DFT results

## AlB2-type magnesium diboride in P6/mmm, no. 191, (10-11) facet
r2SCAN results
surface energy per unit area: 1.89 J m⁻²

## SrZr2O5 in Pnma, (201) surface
r2SCAN results
surface energy per unit area: 0.91 J m⁻²

## GeSi3 in P-4m2, (001) surface
r2SCAN results
remark: may be polar
surface energy per unit area: 1.35 J m⁻²

## Ga2SbP in I-42d, no. 122, (101) facet
r2SCAN results
surface energy per unit area: 0.88 J m⁻²

## Sr3LaFe2Ta2O12 in P1, no. 1, (011) facet
r2SCAN results
surface energy per unit area: 1.08 J m⁻²

## Hf4CuSi4 in C2/m, no. 12, (100) facet
r2SCAN results
surface energy per unit area: 2.08 J m⁻²

## Ce6PaO12 in R-3, no. 148, (0001) facet
r2SCAN results
surface energy per unit area: 0.75 J m⁻²

## Ag2BeSnS4 in I-42m, no. 121, (213) facet
r2SCAN+rVV10 results
remark: may be polar
surface energy per unit area: 0.68 J m⁻²

## super-Cmcm indium antimonide, (001) facet, alternate slab termination
r2SCAN+rVV10 results
surface energy per unit area: 0.46 J m⁻²

## NiV2O6 in P21/c, (11-1) surface
r2SCAN+U results
surface energy per unit area: 0.64 J m⁻²

## MnCo3Ga4 in P4/mmm, no. 123, (103) facet
r2SCAN results
surface energy per unit area: 1.58 J m⁻²

## CdBeS2 in Pna2_1, no. 33, (320) facet
r2SCAN results
surface energy per unit area: 0.48 J m⁻²